Formula	Symmetry	System	Functional	Result
B1 yttrium monoselenide	-	-	PBEsol with the coupling to phonons	electronic heat capacity coefficient γ_el 4.07 mJ/(mol K²)
PSe2	P2_1	temperature: 300, mass of: P, mass: 74.9	Boltzmann equation in r2SCAN+rVV10, with P's mass set to 74.9	share of κ_lat due to interband phonon tunnelling at room temperature (r2SCAN, Boltzmann equation, mass substitution on one element) 8.00 %; relative weight of four-phonon processes in the scattering of heat-conducting phonons at room temperature after changing the mass of one atomic species (r2SCAN Boltzmann transport) 7.0 %; phonon mean free path at 50% cumulative lattice thermal conductivity at room temperature (BTE, r2SCAN, one element's mass changed) 19.7 nm; a-axis lattice thermal conductivity κ_lat at room temperature with mass substitution on one element (r2SCAN, phonon BTE) 0.92 W m-1 K-1; b-direction κ_ph at room temperature from the Peierls–Boltzmann equation at the r²SCAN level, with one element assigned a different atomic mass 0.64 W m-1 K-1; c-axis lattice thermal conductivity at room temperature from the Boltzmann transport equation in r2SCAN with the atomic mass of one element altered 0.91 W m-1 K-1
Pb4As3	R-3m	-	r2SCAN+rVV10	cell volume per atom 28.1 A^3/atom
LiLu4Ge4	Pnma	(120)-oriented surface	DFT (r2SCAN)	γ_surf 1.25 J m⁻²